First-principles data

ordered In0.5Al0.5Sb [Cm], -0.75% biaxial strain in the (010) plane | HSE06@PBE | calculated band gap 1.1 eV
3R-tungsten disulfide [R3m], -1.5% biaxial strain in the (0001) plane | PBE0@PBE | calculated band gap 2.0 eV; vs measured: unstrained WS2 (3R, R3m): optical gap 2.07 eV